NiTe5 in Cmmm
functional: DFT-LDA
energy of formation: 0.1 eV/atom

AlCo2Ta2As in Ama2, no. 40
functional: GGA-PBEsol
energy of formation: -0.5 eV/atom

Pd4Ti3 in I4/mmm, no. 139
functional: PET-OMat-S (machine-learned potential)
energy of formation: -0.6 eV/atom

MgPbSeTe in P2/m, no. 10
functional: SOGGA
energy of formation: -0.6 eV/atom

Mo2Co4NbTa in P-4m2, no. 115
functional: PET-OMat-S (machine-learned potential)
energy of formation: 0.2 eV/atom

GaLi2Ca in Fm-3m, no. 225
functional: RPA@r²SCAN
energy of formation: -0.2 eV/atom

AuSi2 in I4/mmm, no. 139
functional: r2SCAN meta-GGA
energy of formation: 0.6 eV/atom

Na2SnBrI3 in I4mm
functional: GGA-PBEsol
energy of formation: -1.0 eV/atom

Co3Mn in P4/mmm, no. 123
functional: DFT-LDA
remark: doubtful: it includes the strain energy of another functional's geometry
energy of formation: 0.2 eV/atom

SrPb2Te3 in P-3m1
functional: GGA-PBEsol
energy of formation: -0.8 eV/atom

Mn2B2Si in Cmmm
functional: GGA-PBEsol
energy of formation: -0.4 eV/atom

Ag2CuFr3As2 in C2/m, no. 12
functional: GGA-PBEsol
energy of formation: -0.2 eV/atom

Ba2ScBiSn2O9 in Cmmm
functional: BLYP
remark: doubtful: it includes the strain energy of another functional's geometry
energy of formation: -2.2 eV/atom

C26H12F6P2S4 in P-1, no. 2
functional: PET-MAD-S 1.6+D3(BJ) (machine-learned potential)
energy of formation: -0.2 eV/atom

UCu2F6 in P321, no. 150
functional: GGA-PBEsol
energy of formation: -2.2 eV/atom

diantimony tritelluride (Sb2Te3) in Fmm2, no. 42
functional: r²SCAN+D3(BJ)
energy of formation: -0.1 eV/atom
experimental value: Sb2Te3 (rhombohedral, R-3m): formation enthalpy -56.5 kJ/mol (298 K)